Calculated properties

With r2SCAN, we obtain for the (100) face of rynersonite (calcium metatantalate) (2 O termination above Ca, from the bulk band edges) a CBM depth below vacuum of 3.54 eV.

Calculations on monoclinic K2NaTlO3(010) surface (P21/c) (K termination above K and NaTlO, from the bulk band edges) with r2SCAN yield a CBM depth below vacuum of 2.39 eV.

With r2SCAN, we obtain for rhombohedral Sr3MgPtO6(01-12) surface (R-3c) (half a plane of SrMg termination above O, from the bulk band edges) a CBM depth below vacuum of -0.54 eV.

With r2SCAN, we obtain for cubic FeSi64(100) surface (P-43m) (Si (out of 8 Si) termination above 8 Si, 8 Si, 8 Si, 8 Si, 8 Si and 8 Si, from the bulk band edges) a CBM depth below vacuum of 4.55 eV.